When tetragonal Sn$_{2}$O$_{2}$Br [I4/mmm, #139] is calculated with r2SCAN+rVV10, the net magnetization is 0.00 μB per atom.
We ran r2SCAN on orthorhombic NdErNi [Cmcm, #63] (remark: 4f moments left out) and found that its net magnetization is 0.00 μB per atom.